Simulation summary

[r²SCAN+SOC] ScPd₄As₂ (space group P4₂/mnm), As-site Si, on 1 of 8 sublattice sites: substitution energy E_sub = -0.6 eV
[r2SCAN] Pb₆STe₅ (space group P3̄m1), Pb-site Cu (site 2 of 3), on 1 of 24 sublattice sites (remark: doubtful): substitution energy E_sub = 1.7 eV
[WC] Ga₈PAs₇ (space group Cm), Ga-site Zn (site 2 of 8), on 1 of 16 sublattice sites (remark: doubtful: it includes the strain energy of another functional's geometry): substitution energy E_sub = 0.8 eV
[SOGGA] TaMo4CN4 (space group P3m1), P substituting for C, 1 in 4 (remark: doubtful: it includes the strain energy of another functional's geometry): substitution energy E_sub = 0.9 eV
[HSE06] Ni₂ZrGe₂ (space group P4/nmm), Ge-site Al (5-fold site), on 1 of 16 sublattice sites (remark: doubtful: it relaxed to a cell whose proportions differ from the given one's by over 8%): substitution energy E_sub = 0.3 eV
[r²SCAN+rVV10] CuAl₇ (space group P4/mmm), Cu-site Co, on 1 of 4 sublattice sites (remark: doubtful): substitution energy E_sub = -0.4 eV
[HSE06] Ti3TaGa2N2 (space group P3m1), W substituting for Ti (site 2 of 3), 1 in 12: substitution energy E_sub = 2.4 eV
[r2SCAN] Sc₂Ag₃ (space group I4/mmm), Ag-site Cu (next to 9 Ag and 5 Sc), on 1 of 15 sublattice sites: substitution energy E_sub = 0.2 eV
[r2SCAN] D019 Ni₃Sn, Sn-site Au, on 1 of 6 sublattice sites: substitution energy E_sub = 1.2 eV
[HSE06] zincblende zinc sulphide, Zn-site Be, on 1 of 16 sublattice sites (remark: doubtful: it includes the strain energy of another functional's geometry): substitution energy E_sub = -0.3 eV
[PBEsol] HfTaNb2S8, Se substituting for S (next to 2 Nb and 1 Ta) in a sheet, 1 in 24: substitution energy E_sub = 0.4 eV
[PBEsol] SnGe₂As₄ (space group P4̄2m), Ge-site In, on 1 of 8 sublattice sites (remark: doubtful): substitution energy E_sub = 0.2 eV
[r2SCAN] TiFeP (space group P6̄2m), P-site Se (next to 3 Fe and 6 Ti), on 1 of 9 sublattice sites: substitution energy E_sub = 1.6 eV
[r2SCAN] half-Heusler HfIrSb (space group F4̄3m), Hf-site Nb, on 1 of 16 sublattice sites: substitution energy E_sub = 2.1 eV
[r2SCAN] Pd₃In (space group Pm3̄m), Pd-site Pb, on 1 of 24 sublattice sites: substitution energy E_sub = -0.3 eV
[LDA] In₄Te₂SeS (space group R3m), Te-site P (site 2 of 2), on 1 of 8 sublattice sites (remark: doubtful: it includes the strain energy of another functional's geometry): substitution energy E_sub = 1.0 eV
[HSE06] HfCoIn₅ (space group P4/mmm), In-site Al (12-fold site), on 1 of 20 sublattice sites: substitution energy E_sub = -0.2 eV
[r2SCAN] RhAuSn2 (space group P-3m1), Ni substituting for Rh, 1 in 9: substitution energy E_sub = 0.6 eV
[TPSS] TaSiTe (space group P4/nmm), Te-site Br, on 1 of 8 sublattice sites (remark: doubtful: it includes the strain energy of another functional's geometry): substitution energy E_sub = 0.4 eV
[PBEsol] CuZnRhO₄ (space group Imma), Zn-site Cd, on 1 of 4 sublattice sites: substitution energy E_sub = 0.9 eV
[HSE06] FeNiGa₂ (space group P4/mmm), Ga-site Zn, on 1 of 16 sublattice sites (remark: doubtful: it includes the strain energy of another functional's geometry): substitution energy E_sub = 0.3 eV
[r2SCAN] Sc6As2P3S (space group P-1), Y substituting for Sc (next to 1 As, 3 P and 2 S), 1 in 18: substitution energy E_sub = -0.3 eV
[SevenNet-l3i5 (machine-learned potential)] CoNi₇Si₂Ge₂ (space group Pm), Ni-site Fe (next to 1 Co, 1 Ge, 7 Ni and 4 Si), on 1 of 14 sublattice sites: substitution energy E_sub = 0.5 eV
[r2SCAN] Pt₃Cu₈ (space group C2/m), Pt-site Fe (next to 11 Cu and 1 Pt), on 1 of 9 sublattice sites: substitution energy E_sub = 1.0 eV